copper dialuminide [I4/mcm], substitutional-interstitial Mn-C pair (Mn on the Cu site), θ phase, 96-atom host supercell
functional: r2SCAN
Mn-C distance (in the most stable configuration found): 2.15 Å

copper [Fm-3m], substitutional Mn-Cl pair (both on Cu sites), separated by 3.74 Å, their lattice sites by 3.57 Å, 4 host atoms adjacent to both, 108-site supercell
functional: r2SCAN
change in the relaxation volume on pairing: 0.2 Å³
largest displacement of a host atom: 0.10 Å
Bader charge of Mn: 0.71 e
shortest Mn-Cu distance: 2.55 Å
displacement of Mn off the lattice site: 0.03 Å
Bader charge of Cl: -0.60 e

reaction IrCp(CO)2* → IrCp(CO)* + CO* on Ir(211) precovered with 5.5 H per nm², surface cell area 1.82 nm²
functional: harmonic transition-state theory on RPBE//rev-vdW-DF2
remark: may be too fast, as any rise to the separated fragments isn't counted
log10 of the reaction probability per collision from the gas (300 °C, if the layer doesn't block it): 0.0

a-InGaO (In:Ga = 1:1), O atom (bonded to 3 In at 2.05 to 2.08 Å), melt-quench model no. 5, without defects
functional: r2SCAN with semicore states
remark: such values missed their lab check; a learned potential made the glass
quadrupole coupling C_Q of ¹⁷O: 5.67 MHz

reaction MoH2Cp2(g) + 2 SiH3N(CH3)2(g) → MoSi2(s) + 2 CpH(g) + 2 CH3NCH2(g) + 4 H2(g)
functional: CCSD(T) with measured sublimation enthalpies and rev-vdW-DF2's formation energy of the solid
reaction enthalpy at 298 K: 0.69 eV

Ti [P63/mmc], free-standing 1.39 nm thick (0001) film, 6 atomic layers
functional: r2SCAN
remark: magnetic here, unlike the bulk, perhaps spuriously; functionals differ widely on its moments
largest atomic magnetic moment: 0.90 μB
lowest atomic magnetic moment (negative if opposed to the largest): -0.28 μB
net sum of the atomic magnetic moments (per 6-atom cell): 1.32 μB

Re_2/1T-PtSe2 (monolayer), unreacted adsorbed state
functional: HSE06+D3(BJ)//r2SCAN+rVV10
remark: the same calculation in r2SCAN+rVV10 missed its lab check; rests on an intact structure that is metastable against reacting with the surface; the program warned about an electronic state
energy of the heaped or upright form less the flat-lying form: -0.50 eV

substitutional V on the Zr site in amorphous ZrB2, mean value over the sites sampled
functional: PBEsol on r2SCAN geometries
remark: not checked against measurements; a learned potential made the glass; sites were chosen for an easy hop of the host's atom
barrier to hop into a neighbouring Zr vacancy: 1.77 eV

initially clean Al(110) surface with Cl at a coverage of 8.9 × 10¹⁴ cm⁻², recoil ejection of AlCl2 from the surface, E_recoil = 3.123 eV applied to AlCl2 as a whole along the outward surface normal, 2 Al-Cl surface bonds, Al 1.66 Å below the topmost atom, 0.90 nm² cell, 0 K, single trajectory, desorbing fragment = kicked atoms and any ligands dragged along, minus those lost
functional: r2SCAN molecular dynamics
remark: may be off, as the trajectory didn't conserve energy well
rise of the departing fragment (at 251.86 fs): 3.51 Å
rise of the departing fragment (at 318.06 fs): 4.01 Å
rise of the departing fragment (at 582.97 fs): 4.51 Å

3C-SiC (F-43m) with O on 6.25% of the Si sites (3.0×10²¹ cm⁻³), periodic array of neutral dopants, at the undoped r2SCAN lattice, site symmetry mm2, no spin-orbit coupling
functional: HSE06 on r2SCAN geometries
remark: not checked against measurements
computed mean energy of the minority-spin impurity band in the gap (above the valence band edge): 2.30 eV
computed bottom of the minority-spin impurity band in the gap (above the valence band edge): 2.06 eV
computed top of the minority-spin impurity band in the gap (above the valence band edge): 2.47 eV
filling of the minority-spin impurity band in the gap: 0.0 %
share on O of the minority-spin impurity band in the gap: 9 %
share on O's neighbors of the minority-spin impurity band in the gap: 45 %

*BF3 → *BF2 + *F over Pt(111)
functional: RPBE//rev-vdW-DF2
energy of the transition state relative to the gas-phase reactant: 1.80 eV

amorphous In-Ga-Zn-O (In:Ga:Zn = 3:1:2), O atom (bonded to 3 In and 1 Ga; 3.95 Å from the defect) at an O vacancy with one H 4.0 Å away (charge -1; as H on metal; the missing O was bonded to 2 In and 2 Zn; the metals nearest to the vacant site are In at 1.3 Å, In at 1.7 Å, In at 2.8 Å, Zn at 3.8 Å and Ga at 3.8 Å)
functional: r2SCAN
remark: not checked against measurements; a learned potential made the glass; metals trap two of the electrons, and in HSE06 such forms are almost never as stable as charge +1; without the cell's charged background, about 0.2 eV higher per unit of positive charge; with the core hole its sign may differ
initial-state O 1s binding-energy shift (relative to its element's mean in the defect-free film): 0.22 eV
initial-state O 1s binding-energy shift (relative to the same atom without the defect): 0.04 eV